Calculated properties

r²SCAN + spin-orbit coupling predicts that CoPt6Ga (space group P4/mmm) has a Co orbital moment for magnetization along the c axis of 0.051 μ_B and a local orbital moment on Co for spin quantisation along the a axis of 0.047 μ_B.

r²SCAN with HSE06 band edges gives ErSi on AlGaN₂(10-10) (remark: this method failed its lab check; 4f levels left out) a Schottky barrier Φ_n of 1.62 eV and a Schottky barrier Φ_p of 2.56 eV.